{"formula": "gas-phase proton-transfer reaction RuCl4 + HI → RuCl3I + HCl", "xc": "ωB97X-D3(BJ)", "remark": "a ground state's spin is unsure", "bond length r(Ru–Cl) (reactant 1, reacting bond) [Å]": 2.16, "Mayer bond order (MBO) of the reactive Ru–Cl bond in the first reactant": 1.10, "Ru partial charge in the first reactant (Hirshfeld scheme) [e]": 0.51}